Simulation summary

monoclinic InHCl2 in P21/m by DD-RSH-CAM => calculated band gap 4.0 eV
monoclinic Fe-Pt-Ni compound Fe4PtNi3 in C2/m by WC => calculated band gap 0.0 eV
trigonal InGeTe3 in P-31m, (0001) biaxial strain, ε = +0.5% by N12-SX => calculated band gap 1.0 eV
cubic Ba2RuFeSe6 (barium ruthenium iron selenide) in Fm-3m by HSE06 => calculated band gap 0.0 eV
rhombohedral CdCN2 in R-3m by GLLB-SC => calculated band gap 4.0 eV
monoclinic DyHO2 in P21/m by HSE06 (remark: doubtful) => calculated band gap 5.1 eV
hexagonal Fe-Ni compound Fe2Ni7 in P-62m, (10-10) biaxial strain, ε = +1.2% by PBEsol+DMFT => calculated band gap 0.0 eV
monoclinic Ca3CoC4 (calcium cobalt carbide) in C2/m by HSEsol => calculated band gap 0.0 eV